Calculated properties

r²SCAN run on As₅Ga₅InSb (space group P3m1, #156) (remark: doubtful: it includes the strain energy of another functional's geometry) finished: E_form = -0.36 eV/atom
PBE0@PBE run on SrAl2HfO6 (space group R32) finished: calculated energy band gap = 6.33 eV